DFT results

At the r²SCAN level, Ti12C3ON2 (Cmm2) shows a density of states within about 0.4 eV of the Fermi level of 0.506 states/eV per atom, a shear modulus (Hill average) of 125.3 GPa, a Young's modulus (Hill average) of 311.5 GPa, a Poisson's ratio (Hill average) of 0.243, a longitudinal speed of sound in a polycrystal of 8.800 km/s and a transverse speed of sound in a polycrystal of 5.125 km/s. At the MACE-MPA-0 (machine-learned potential) level, Zn3Al2Se6 (#146) shows an elastic constant C44 of 22.41 GPa and a Poisson's ratio (Hill average) of 0.276. According to HSE, an antimony-on-tin substitution (site 2 of 2) in CaPd12Sn3 (#123) (1 out of 6) has a substitution energy of 0.24 eV. According to GGA-PBEsol, YSc4Al3N8 (#160) has a bulk modulus of 217 GPa. According to r²SCAN, the (11-20) facet of CaLa2P (#166) (4.0 Å thin film) has a mean distance to the nearest neighbour of 3.057 Å, a distance between the film's outermost nuclei of 1.986 Å and a shortest distance between two atoms of 2.790 Å. At the PET-OMat-S+D3(BJ) (machine-learned potential) level, InAl2PSb2 (Imm2) shows a volume of 27.6 Å³/atom. At the GGA-PBEsol level, an osmium-on-iron substitution in MgHfFe4 (#216) (1 out of 16) shows a density of states within about 0.4 eV of the Fermi level of 0.819 states/eV per atom, a spin polarisation near the Fermi level of 0.19 %, a net spin moment of the cell of 21.86 μB and a largest spin moment on one atom of 1.713 μB. According to r²SCAN+SOC, a gallium-on-indium substitution in Pt9ZnIn2 (#123) (1 out of 4) (remark: doubtful: it includes the strain energy of another functional's geometry) has a substitution energy of -0.02 eV.